Computed values

formula & case & functional & remark & result \\
\hline
heavily Be-doped 4H-SiC (P6_3mc) with 6.25% substitution on the C sublattice (3.0×10²¹ cm⁻³) & periodically repeated neutral dopants, k site coordinated by 4 Si, r2SCAN lattice constants of the pristine host, site symmetry 3m, no SOC & DFT-r2SCAN & not checked against measurements; another form is close in energy, and other methods may prefer it; the valence band edge is ill-defined & theoretical mean energy of the 2nd-lowest spin-minority impurity band within the band gap above the VB edge 0.95 eV; theoretical lower edge of the second-lowest minority-spin impurity band in the band gap relative to the VBM 0.59 eV; theoretical E_top of the second-lowest minority-spin gap impurity band, referenced to E_V 2.25 eV; occupation fraction of the 2nd-lowest minority-spin gap-state band 81 %; Be share of the second-lowest minority-spin impurity band in the gap 29 %; proportion of the second-lowest in-gap impurity band localised on the neighbours of Be (minority spin) 32 % \\
4H-SiC (P63mc) with Bi on 0.781% of the C sites (3.8×10²⁰ cm⁻³) & periodic array of neutral dopants, site beside 4 Si (hexagonal), at the undoped r2SCAN lattice, site symmetry 3m, no spin-orbit coupling & TASK on r²SCAN geometries & not checked against measurements; another form is close in energy, and other methods may prefer it; its carriers are neither clearly free nor bound & theoretical mean energy of the 2nd-lowest spin-minority impurity band within the band gap above the VB edge 0.54 eV; theoretical lower edge of the second-lowest minority-spin impurity band in the band gap relative to the VBM 0.37 eV; theoretical E_top of the second-lowest minority-spin gap impurity band, referenced to E_V 0.66 eV; occupation fraction of the 2nd-lowest minority-spin gap-state band 100 %; Bi share of the second-lowest minority-spin impurity band in the gap 28 %; proportion of the second-lowest in-gap impurity band localised on the neighbours of Bi (minority spin) 12 % \\
In-doped 3C-SiC (F-43m) with 6.25% of the C sites substituted (3.0×10²¹ cm⁻³) & periodic dopants in charge state q = 0, undoped lattice parameters from r2SCAN, w/o SOC & LAK on r²SCAN geometries & not checked against measurements; the valence band edge is ill-defined & theoretical mean energy of the 2nd-lowest spin-minority impurity band within the band gap above the VB edge 1.80 eV; theoretical lower edge of the second-lowest minority-spin impurity band in the band gap relative to the VBM 1.37 eV; theoretical E_top of the second-lowest minority-spin gap impurity band, referenced to E_V 2.22 eV; occupation fraction of the 2nd-lowest minority-spin gap-state band 50 %; In share of the second-lowest minority-spin impurity band in the gap 31 %; proportion of the second-lowest in-gap impurity band localised on the neighbours of In (minority spin) 26 % \\